trigonal HfTe2 (P-3m1), vanadium-on-Hf substitution, 1 in every 9 substituted / LDA (remark: doubtful: it includes the strain energy of another functional's geometry) / substitution energy 2.0 eV
orthorhombic Sn2GeSi5 (Cmm2), As-on-Si substitution (site 3 of 3), 1 in every 20 substituted / GGA-PBEsol / substitution energy 0.3 eV
Ge3Si7 (R3m), As substituting for Ge (site 2 of 3), 1 in 9 / PET-OMat-S (machine-learned potential) / substitution energy 0.3 eV
ZnI2, Se-on-I substitution in a sheet, 1 in every 24 substituted / LDA (remark: doubtful: it includes the strain energy of another functional's geometry) / substitution energy 1.7 eV